With DFT (LDA), we obtain for Ni2CuSn (space group F-43m) a density of states within about 0.2 eV of the Fermi level of 0.550 states/eV per atom and a mean Fermi velocity of 6.224 10⁵ m/s.
Calculations on Cu2CdSiS2Se2 (space group Fmm2) with hybrid DFT (HSE06) yield a calculated smallest direct gap of 1.919 eV and a hole mass (harmonic mean over directions) of 0.505 m_e.
With DFT (r2SCAN), we obtain for antiperovskite Co4N (biaxially strained by +2.25% in the (001) plane) a net magnetic moment of 1.36 μB per atom.
With hybrid DFT (HSE06), we obtain for BaPbScNbO6 (space group R3) (remark: doubtful) a calculated band gap of 4.18 eV.
With DFT (r2SCAN), we obtain for Ga6AlN2Sb5 (space group Cm) a density of states within about 0.4 eV of the Fermi level of 0.093 states/eV per atom.
With SevenNet-l3i5+D3(BJ) (machine-learned potential), we obtain for Ba3Mg2Cu2Bi4 (space group P-3m1) a lowest optical phonon at the zone centre (negative if imaginary) of 27.76 cm⁻¹.
With DFT (r2SCAN), we obtain for CuC4N6 (space group P42/mnm) a calculated band gap of 1.45 eV.
With DFT-PBEsol, we obtain for Ti3Co5Al2 (space group P4/mmm) (biaxially strained by -1.2% in the (001) plane) (remark: doubtful) a net magnetic moment of 0.14 μB per atom.
Calculations on AgSe (space group I4/m) (+1.2% [001] uniaxial strain) with DFT (r2SCAN) yield a volume of 24.9 Å³ per atom.
Calculations on AlFeO3 (space group R3c) with GAM (remark: not the ground state) yield a net magnetic moment of 1.00 μB per atom. In the lab, AlFeO3 (orthorhombic, Pna21) shows a saturation moment per atom of 0.08 μB (powder, approximate, spontaneous magnetization per Fe).
Calculations on Y4PdPtAl2 (space group Pmm2) with DFT (r2SCAN) yield a volume of 23.6 Å³ per atom.
With DFT-PBEsol, we obtain for VPtGa (space group Cmcm) (-4.5% uniaxial strain along [010], other dimensions held) a mean distance to the nearest neighbour of 2.491 Å, a shortest distance from Pt to its first shell of neighbours of 2.427 Å and a longest distance from Pt to its first shell of neighbours of 2.798 Å.
Calculations on CoAlCl6 (space group C2/c) with r2SCAN+rVV10 (remark: doubtful) yield a mean electron effective mass of 4.42 electron masses.
Calculations on C4H6N4O3S2 (space group P-1) with DFT (LDA) yield a mean electron effective mass of 3.18 electron masses.
Calculations on CaIrIn2 (space group Cmcm) with DFT-PBEsol yield a density of states within about 0.2 eV of the Fermi level of 0.463 states/eV per atom.
With DFT-PBEsol, we obtain for YSc2O3 (space group P-3m1) a density of states within about 0.2 eV of the Fermi level of 0.391 states/eV per atom.